Computed values

r²SCAN on r²SCAN+rVV10 geometries gives a C atom (bonded to 3 H and C) of intact adsorbed EtSH on bare Mo(110) slab (coverage 0.89 per nm²) (remark: at best metastable, as a reacted form is lower) a Bader charge of C (ground state) of 0.01 e.
scalar-relativistic MP2 gives a two-atom system of uncharged Pd and Re in free space (lowest electronic state found, relative to the separate atoms) (remark: not checked against measurements; lacks spin-orbit coupling, which matters here) an interaction energy (1.1 Å apart) of 150.3 eV, an interaction energy (1.2 Å apart) of 92.37 eV, an interaction energy (1.3 Å apart) of 56.49 eV, an interaction energy (1.4 Å apart) of 34.31 eV, an interaction energy (1.5 Å apart) of 20.73 eV and an interaction energy (1.6 Å apart) of 12.51 eV.